First-principles data

Calculations on tetragonal Ba4H4At3Cl (space group I4mm, tetragonal) with WC (remark: doubtful: it includes the strain energy of another functional's geometry) yield a ΔE_mix vs. P4/nmm BaHAt and P4/nmm BaHCl of 24.35 meV per atom.